Computed values

1. AgPt$_{5}$Zn$_{6}$ in Cmmm, no. 65: PET-OMAD-S (machine-learned potential) lowest optical phonon frequency at Γ (imaginary shown as negative) 69.07 cm-1
2. RhPd3As8 in R-3: DFT-PBEsol lowest optical phonon frequency at Γ (imaginary shown as negative) 92.92 cm-1
3. SnGe7C2 in I-4m2: PET-OMAD-S (machine-learned potential) lowest optical phonon frequency at Γ (imaginary shown as negative) 52.83 cm-1
4. ZrSn2S4Se2 in C2/m: rVV10 lowest optical phonon frequency at Γ (imaginary shown as negative) 37.35 cm-1
5. I$_{2}$PdSe$_{6}$ in P$\bar{1}$, no. 2: PET-OMat-S+D3(BJ) (machine-learned potential) (remark: doubtful: it relaxed to a cell whose proportions differ from the given one's by over 8%) lowest optical phonon frequency at Γ (imaginary shown as negative) 48.13 cm-1
6. YGa3Al2 in P-3m1: DFT-PBEsol lowest optical phonon frequency at Γ (imaginary shown as negative) 83.41 cm-1
7. Hg$_{2}$S$_{3}$SeZn$_{2}$ in Cm, no. 8: DFT-PBEsol lowest optical phonon frequency at Γ (imaginary shown as negative) 23.66 cm-1
8. PdS$_{6}$Ti$_{2}$ in P$\bar{1}$, no. 2: PET-OMAD-S+D3(BJ) (machine-learned potential) lowest optical phonon frequency at Γ (imaginary shown as negative) 86.67 cm-1
9. AlCaCu$_{2}$ in R3m, no. 160: SevenNet-0 (machine-learned potential) lowest optical phonon frequency at Γ (imaginary shown as negative) 59.09 cm-1
10. BiMg$_{5}$Rh$_{6}$ in Cmmm, no. 65: DFT-PBEsol lowest optical phonon frequency at Γ (imaginary shown as negative) 85.33 cm-1
11. Au$_{2}$V$_{3}$ in I4/mmm, no. 139: DFT-PBEsol lowest optical phonon frequency at Γ (imaginary shown as negative) 80.10 cm-1
12. Co$_{2}$FeNi$_{2}$Pt$_{3}$ in P4mm, no. 99: SevenNet-0 (machine-learned potential) lowest optical phonon frequency at Γ (imaginary shown as negative) 45.24 cm-1
13. Li2Ba2SbBi in P-6m2: PET-OMat-S (machine-learned potential) lowest optical phonon frequency at Γ (imaginary shown as negative) 55.65 cm-1
14. In$_{3}$RhSn$_{2}$Sr$_{3}$ in P$\bar{6}$2m, no. 189: SevenNet-l3i5 (machine-learned potential) lowest optical phonon frequency at Γ (imaginary shown as negative) -47.82 cm-1
15. KO$_{6}$Ti$_{3}$ in P2$_{1}$/m, no. 11: DFT-PBEsol lowest optical phonon frequency at Γ (imaginary shown as negative) 80.52 cm-1
16. Se$_{4}$VZr in P2/m, no. 10: rVV10 lowest optical phonon frequency at Γ (imaginary shown as negative) 79.98 cm-1
17. In$_{2}$Rh$_{2}$Sn in P4/mbm, no. 127: DFT-PBEsol lowest optical phonon frequency at Γ (imaginary shown as negative) 70.74 cm-1
18. MoNb$_{2}$ in I4/mmm, no. 139: DFT-PBEsol lowest optical phonon frequency at Γ (imaginary shown as negative) 189.3 cm-1
19. GePdY$_{2}$ in P2$_{1}$/m, no. 11: DFT-PBEsol lowest optical phonon frequency at Γ (imaginary shown as negative) 76.51 cm-1
20. Ni$_{5}$Si$_{2}$ in Cccm, no. 66: DFT-PBEsol lowest optical phonon frequency at Γ (imaginary shown as negative) 57.28 cm-1
21. Ra2MgF6 in I4/mmm: DFT-PBEsol lowest optical phonon frequency at Γ (imaginary shown as negative) 61.41 cm-1
22. O$_{4}$ScW in Cmmm, no. 65: DFT-PBEsol lowest optical phonon frequency at Γ (imaginary shown as negative) 115.0 cm-1
23. AgPd$_{2}$Y$_{4}$ in R$\bar{3}$m, no. 166: DFT-PBEsol lowest optical phonon frequency at Γ (imaginary shown as negative) 72.02 cm-1
24. Au$_{2}$In$_{2}$Sn in P2$_{1}$/m, no. 11: PET-OMAD-S (machine-learned potential) lowest optical phonon frequency at Γ (imaginary shown as negative) 29.42 cm-1
25. Co$_{8}$Rh in I4/mmm, no. 139: SevenNet-0 (machine-learned potential) lowest optical phonon frequency at Γ (imaginary shown as negative) 124.5 cm-1
26. Ge$_{2}$Pt$_{4}$Sr$_{3}$ in C2/m, no. 12: PET-MAD-S 1.6 (machine-learned potential) lowest optical phonon frequency at Γ (imaginary shown as negative) 50.85 cm-1
27. Sc5S2 in C2/c: SevenNet-0 (machine-learned potential) lowest optical phonon frequency at Γ (imaginary shown as negative) 108.1 cm-1
28. NiSn$_{2}$ in Pnma, no. 62: DFT-PBEsol lowest optical phonon frequency at Γ (imaginary shown as negative) 27.40 cm-1
29. AgAlCu in P2$_{1}$/m, no. 11: MACE-MPA-0 (machine-learned potential) lowest optical phonon frequency at Γ (imaginary shown as negative) 78.42 cm-1
30. Mn4Co3Ni in I4/mmm: MEAM (force field) lowest optical phonon frequency at Γ (imaginary shown as negative) 50.12 cm-1
31. MgSe$_{4}$SiTl$_{2}$ in I$\bar{4}$2m, no. 121: PET-MAD-S 1.6 (machine-learned potential) lowest optical phonon frequency at Γ (imaginary shown as negative) 12.00 cm-1
32. Y2PdGa in Fm-3m: DFT-PBEsol lowest optical phonon frequency at Γ (imaginary shown as negative) 41.90 cm-1